Calculated properties

## WMo3Se3Te5 (space group P3m1, No. 156)
rev-vdW-DF2 results
energy of formation: -0.34 eV/atom

## Cr2Au (space group I4/mmm)
GGA-PBEsol results
remark: doubtful
density of states within about 0.2 eV of the Fermi level: 1.181 states/eV per atom
mean Fermi velocity: 2.595 10⁵ m/s

## In2PSb (space group R3m, No. 160)
PET-MAD-S 1.6+D3(BJ) (machine-learned potential) results
bulk modulus: 54 GPa

## TaNbO5 (space group Pmm2)
r²SCAN results
mean electron mass: 0.71 m_e

## RuIn3 (space group P42/mnm, No. 136), (001) in-plane biaxial strain of +1.2%
r²SCAN results
energy relative to the unstrained cell: 2.870 meV/atom
mean in-plane stress, positive in tension: 1.710 GPa

## Ti2TaRu3 (space group P4/mmm, No. 123)
GGA-PBEsol results
volume: 14.6 Å³/atom

## KNa4CoO4 (space group Pmn21, No. 31)
PBE+U results
largest spin moment on one atom: 2.960 μB

## smithsonite (ZnCO3) (space group R-3c), -1.5% biaxial strain in the (10-10) plane
HSE06@PBE results
calculated smallest direct gap: 6.677 eV

## AlGa2N3 (space group Cmc21, No. 36), +3.6% strain applied along the [010] axis
WC results
energy relative to the unstrained cell: 12.82 meV/atom
uniaxial stress, positive in tension: 10.20 GPa

## bcc iron (space group Im-3m, No. 229)
GGA-PBEsol results
elastic constant C12: 174.8 GPa
elastic constant C44: 124.6 GPa
largest spin moment on one atom: 2.102 μB
Poisson's ratio (Hill average): 0.303
longitudinal speed of sound in a polycrystal: 6.511 km/s
transverse speed of sound in a polycrystal: 3.463 km/s
expt.: C12 = 141 GPa (α, single crystal), C44 = 116 GPa (bcc, 250 K), ordered moment = 2.18 μB (for Fe, net of 3d and 4s parts, neutron diffraction), Poisson's ratio = 0.29 (Armco iron), longitudinal speed of sound = 5.85 km/s (polycrystal, 293 K), transverse speed of sound = 3.23 km/s (polycrystal, 293 K)

## chromium tantalate (space group I41md, No. 109), (001) in-plane biaxial strain of +2%
GGA-PBEsol results
strain normal to the (001) plane: -1.417 %

## Ba2TiSnO6 (space group P4/mmm), -2% biaxial strain in the (110) plane
GGA-PBE results
remark: doubtful
hole mass (harmonic mean over directions): 1.152 m_e
energy relative to the unstrained cell: 11.97 meV/atom

## Nb3MoSe8 (space group Pmm2, No. 25)
rev-vdW-DF2 results
volume: 21.6 Å³/atom

## TaNbRu2 (space group I4/mmm), at 10 GPa
LAK results
density of states within about 0.2 eV of the Fermi level: 0.978 states/eV per atom
mean Fermi velocity: 4.306 10⁵ m/s

## In4GaAlAs6 (space group Cm, No. 8), at 3 GPa
r²SCAN results
calculated smallest direct gap: 0.708 eV

## Li3Fe3NiO8 (space group R-3m, No. 166)
r²SCAN results
net moment: 1.00 μB/atom

## SrCo9Pb2 (space group P4/mbm)
GGA-PBE results
largest spin moment on one atom: 1.640 μB

## InGaAl2N4 (space group P3m1, No. 156)
GGA-PBEsol results
calculated band gap: 1.11 eV

## TiTa2NbC4 (space group P2/m, No. 10), +0.8% strain applied along the [010] axis
MACE-MPA-0 (machine-learned potential) results
energy relative to the unstrained cell: 1.064 meV/atom
uniaxial stress, positive in tension: 3.869 GPa

## SrNi3Tl3 (space group Pmmn, No. 59)
GGA-PBE results
largest spin moment on one atom: 0.000 μB

## TiGe (space group P63/mmc, No. 194)
r²SCAN results
density of states within about 0.2 eV of the Fermi level: 0.269 states/eV per atom
mean Fermi velocity: 3.398 10⁵ m/s

## Cd3ZnSeTe3 (space group R3m, No. 160)
PET-MAD-S 1.6 (machine-learned potential) results
volume: 31.9 Å³/atom

## TiTaRuAl (space group Pmmm)
GGA-PBE results
remark: doubtful: it relaxed to a cell whose proportions differ from the given one's by over 8%
density of states within about 0.2 eV of the Fermi level: 0.833 states/eV per atom
mean Fermi velocity: 3.596 10⁵ m/s

## MgZn2O3 (space group P-3m1, No. 164)
GGA-PBEsol results
energy relative to the P3m1 structure: 34.38 meV/atom